Computed values

Formula, System, Functional, Remark, Result
SiH4 adsorbed on the hydroxylated (110) surface of rutile SnO2 carrying 4.7 terminal and 4.7 bridging OH per nm², "coverage 0.78 per nm², intact", RPA@PBEsol//r2SCAN+rVV10, not checked against measurements; depends on the slab's thickness, Ead (negative values indicate attraction to the surface) -0.15 eV
"atomic O adsorbed on hydroxylated α-Al2O3(0001), with 15.3 bridging OH per nm²", coverage 0.73 per nm², ωB97M-V//r2SCAN+rVV10, not checked against measurements, Ead (negative values indicate attraction to the surface) -1.08 eV; energy of adsorption from half an isolated O2 molecule 1.60 eV
ZrCl4 precursor or reactant on an unpassivated β-Si3N4(0001) surface, "coverage 0.67 per nm², intact", HSE06-D3//r2SCAN+rVV10, "not checked against measurements; the surface is metastable, as it has a lower form", Ead (negative values indicate attraction to the surface) -6.43 eV
CH3Br adsorbed on the Mo(111) surface, -, RPBE//rev-vdW-DF2, the same calculation in rev-vdW-DF2 missed its lab check, "adsorption energy, with more negative values meaning stronger binding -0.06 eV; formation energy (gas-phase references: CH4, HBr, H2) 0.78 eV"
"CH2 adsorbed on hydroxylated monoclinic HfO2(-111), with 2.3 terminal OH and 2.3 bridging OH per nm²", "coverage 0.76 per nm², intact", ωB97M-V//r2SCAN+rVV10, "not checked against measurements; at best metastable, as a reacted form is lower in r2SCAN+rVV10; a bond of the surface opens", Ead (negative values indicate attraction to the surface) -2.91 eV
[AlMe2Cl]2 adsorbed on α-cristobalite SiO2(101) with 4.9 single silanols per nm², "coverage 0.61 per nm², intact", r2SCAN+rVV10, "this method missed its lab check; partly dissociated, with a bond stretched by over 18%", Ead (negative values indicate attraction to the surface) -0.97 eV
"EtOH adsorbed on chlorinated rutile TiO2(110), with 2.6 terminal Cl and 2.6 bridging Cl per nm²", "coverage 0.87 per nm², intact", r2SCAN+rVV10, not checked against measurements; depends on the slab's thickness, Ead (negative values indicate attraction to the surface) -1.62 eV
atomic Br adsorbed on Si-terminated tetragonal MoSi2(112), -, optB88-vdW//rev-vdW-DF2, the same calculation in rev-vdW-DF2 missed its lab check, "adsorption energy, with more negative values meaning stronger binding -3.26 eV; formation energy (reference species: HBr(g), H2(g)) -1.63 eV"
"N2H4 on a Si(100)-(2×1) slab whose dimers each hold one OH and one H, with all OH on the same side of the row", "coverage 0.85 per nm², intact", rev-vdW-DF2//r2SCAN+rVV10, not checked against measurements, Ead (negative values indicate attraction to the surface) -0.82 eV
CO on Ru(0001) with 11.8 preadsorbed O atoms per nm², 1.02 nm² cell, RPBE//rev-vdW-DF2, the same calculation in rev-vdW-DF2 missed its lab check on clean surfaces, "adsorption energy, with more negative values meaning stronger binding -1.20 eV; ΔΔE_ads vs. clean surface (positive = weaker binding) 0.44 eV"
TiCl4 on 4H-SiC(0001) terminated by one OH group per surface Si atom, "coverage 1.02 per nm², intact", r2SCAN+rVV10, not checked against measurements; an idealized termination, Ead (negative values indicate attraction to the surface) -0.40 eV
cod adsorbed on Rh(211), "cod: 1,5-cyclooctadiene", RPBE//rev-vdW-DF2, the same calculation in rev-vdW-DF2 missed its lab check, "adsorption energy, with more negative values meaning stronger binding -0.95 eV; formation energy (reference species: CH4(g), H2(g)) 8.34 eV"